PBE predicts that the (101̄0) surface plane of wurtzite BN (4.4 Å slab) has a ⟨dNN⟩ of 1.423 Å, a vertical distance between the film's topmost and bottommost nuclei of 4.041 Å and a shortest nearest-neighbor distance of 1.423 Å.

PBEsol gives the (010) surface plane of Ga₃P₂As in Cm (5.8 Å slab) a ⟨dNN⟩ of 2.357 Å, a vertical distance between the film's topmost and bottommost nuclei of 4.486 Å and a shortest nearest-neighbor distance of 2.321 Å.